formula; case; theory; remark; E_surf (mean of both faces) [J m-2]; ΔE_tot w.r.t. the bulk P21/c phase [meV per cation]; unsigned vacuum potential jump ΔV_vac between opposite faces [eV]
free-standing (-111) slab of monoclinic (P21/c) HfO2 with 4 cation layers; pristine surface; PBEsol on r²SCAN+rVV10 geometries; not checked against measurements; 1.18; 400.1; 0.00